Computed values

| Crystal | Space group | Theory | Result |
|---|---|---|---|
| CoTlRbI$_4$ | P2$_1$/m, monoclinic | r²SCAN+U+rVV10 | mean Bader charge (Rb) 0.83 e; mean Bader charge (Tl) 0.65 e; mean Bader charge (Co) 0.86 e; mean Bader charge (I) -0.59 e |
| Pt$_5$Te$_4$ | P2$_1$/c, monoclinic | r²SCAN | nearest neighbours (Pt–Te) 2.58 Å |
| C$_9$H$_{14}$O$_3$ | P-1, triclinic | r²SCAN+rVV10 | mean Bader basin volume (C) 8.4 Å³; mean Bader basin volume (H) 5.8 Å³; mean Bader basin volume (O) 16.2 Å³ |
| Ti$_6$Bi$_7$YO$_{24}$ | P1, triclinic | HSE06 | calculated band gap 3.65 eV |